r2SCAN meta-GGA gives La2RhAg intermetallic in R-3m, rhombohedral a per-atom electron population of the occupied La(5d) states of 2.1, a centre of gravity of the occupied La 5d states with respect to the Fermi energy of -2.00 eV, a per-atom electron population of the occupied La(4f) states of 0.2, a centre of gravity of the occupied La 4f states with respect to the Fermi energy of -2.06 eV, a per-atom electron population of the occupied Rh(4d) states of 8.3 and a centre of gravity of the occupied Rh 4d states with respect to the Fermi energy of -2.60 eV.
r2SCAN+rVV10 predicts that barium gold phosphide (Ba3Au3P2) in Cmcm, orthorhombic has a per-atom electron population of the occupied Ba(5p) states of 6.0, a centre of gravity of the occupied Ba 5p states with respect to the Fermi energy of -13.88 eV, a per-atom electron population of the occupied Au(5d) states of 9.7, a centre of gravity of the occupied Au 5d states with respect to the Fermi energy of -4.72 eV, a per-atom electron population of the occupied P(3p) states of 4.5 and a centre of gravity of the occupied P 3p states with respect to the Fermi energy of -2.64 eV.